First-principles data

formula & symmetry & system & theory & migration barrier for Li by vacancies in all three directions, by a learned potential [eV] \\
\hline
Li2NH & Pnma & ion: Li, by: vacancy, directions: 3 & a learned potential (on structures that it relaxed and DFT didn't) & 0.33 \\